{"formula": "intermetallic Ta4MoIr3", "sg": "I4/mmm, No. 139", "case": "fixed Zr4MoIr3 cell", "xc": "hybrid DFT (HSE06)", "remark": "doubtful: a control may not isolate what it is meant to, or may not be quite as described", "N(E) within ~0.2 eV of EF [states/eV per atom]": 0.837}
{"formula": "HfTa2S2Se4", "sg": "P3m1, No. 156", "case": "biaxially strained by +4.5% in the (0001) plane, cell otherwise fixed", "xc": "DFT (LDA)", "N(E) within ~0.2 eV of EF [states/eV per atom]": 0.746}
{"formula": "Ca3Ag2AsP3", "sg": "Cm, No. 8", "xc": "BEEF-vdW", "N(E) within ~0.2 eV of EF [states/eV per atom]": 0.501}
{"formula": "intermetallic Zr6RuCd2", "sg": "P-62m, No. 189", "xc": "hybrid DFT (HSE06)", "N(E) within ~0.2 eV of EF [states/eV per atom]": 0.707, "Hill shear modulus [GPa]": 36.05, "Young's modulus (Voigt–Reuss–Hill average) [GPa]": 96.25, "elastic tensor component C11 [GPa]": 148.3, "elastic tensor component C12 [GPa]": 81.68, "elastic tensor component C13 [GPa]": 64.99}